compound, symmetry, method, remark, result
V2B3(010) on a LaSe(100) substrate, -, r2SCAN+rVV10, -, work of separation W_sep 2.15 J/m²; shortest distance across the interface 2.34 angstrom; contact potential difference V_CPD 1.68 eV
La2ZnO4(100) surface, #64, DFT (r2SCAN), may be polar, surface energy γ 1.98 J/m²